First-principles data

elpasolite NiKRb2F6, neutral V_K, 40-atom supercell
functional: DFT-PBEsol
density of states within about 0.4 eV of the Fermi level: 0.241 states/eV per atom
spin polarisation near the Fermi level: 90.39 %
net spin moment of the cell: 3 μB
largest spin moment on one atom: 0.613 μB

BaCaCuAl (space group R3m), neutral Ca-on-Ba antisite, 28-atom cell
functional: DFT (LDA)
density of states within about 0.4 eV of the Fermi level: 0.927 states/eV per atom

Al4Ga2N3As3 (space group P3m1), neutral As_N (next to 4 Al), 36-atom supercell
functional: SCAN
density of states within about 0.4 eV of the Fermi level: 0.068 states/eV per atom

Ti4HfS4Se6 (space group P3m1)
functional: rVV10
density of states within about 0.4 eV of the Fermi level: 0.385 states/eV per atom
shear modulus (Hill average): 23.29 GPa
Young's modulus (Hill average): 57.98 GPa
elastic constant C11: 113.3 GPa
elastic constant C12: 25.86 GPa
elastic constant C13: 16.19 GPa

Pt4SrB (space group P6/mmm), Ir_Pt (6-fold site), substitution level 1/24
functional: DFT-r2SCAN
density of states within about 0.4 eV of the Fermi level: 0.527 states/eV per atom

Cu6MgO8 (space group Fm-3m), neutral Mg_Cu, 30-atom supercell
functional: DFT-HSE06
density of states within about 0.4 eV of the Fermi level: 0.302 states/eV per atom

Zr2NaAsTe2 (space group R-3m), Hf_Zr, substitution level 1/8
functional: rev-vdW-DF2
density of states within about 0.4 eV of the Fermi level: 0.317 states/eV per atom

AlPt3Ca2Si4 (space group C222), Ir_Pt (4-fold site), substitution level 1/9
functional: DFT-r2SCAN
density of states within about 0.4 eV of the Fermi level: 0.359 states/eV per atom